formula	symmetry	case	theory	result
Ti-Ni-Ga compound Ti3Ni2Ga	#123	fixed Sc3Ni2Ga cell	HISS	DOS within ~0.2 eV of E_F 0.371 states/eV per atom; spin polarisation near the Fermi level 20.28 %; largest local magnetic moment (spin contribution) 1.202 μ_B
Y2PdSn	Amm2	-	PBEsol	volume 24.3 Å³ per atom